{"compound": "Si(001)-2x1:H containing one P atom in the subsurface position right below the reaction site", "system": "reaction PH3(g) + H* → PH2* + H2(g) (exchange with a surface group; the two bonds swap partners) at a surface Si atom, in-plane supercell area 2.36 nm²", "method": "HSE06-D3(BJ)//r2SCAN+rVV10", "remark": "not checked against measurements; its electronic state is in doubt", "surface reaction barrier from the adsorbed reactant, E_act [eV]": 2.13, "saddle-point energy relative to the separated reactants [eV]": 1.80, "reverse activation barrier measured from the adsorbed final state [eV]": 2.22, "overall activation energy, largest rise from any state to a later one, with desorption included [eV]": 2.13}
{"compound": "clean (001) surface of GaAs in the β2(2×4) structure", "system": "reaction PH3(g) → PH2* + H* (dissociative adsorption; PH2 goes to the Ga atom and H to the As atom) at a threefold atom at the trench's edge and the dimer atom that it bears (bare Ga and bare As), in-plane supercell area 2.55 nm²", "method": "ωB97M-V//r2SCAN+rVV10", "remark": "r2SCAN+rVV10 missed its lab check on barriers", "surface reaction barrier from the adsorbed reactant, E_act [eV]": 1.52, "saddle-point energy relative to the separated reactants [eV]": 0.72, "barrier for the reverse reaction [eV]": 1.55}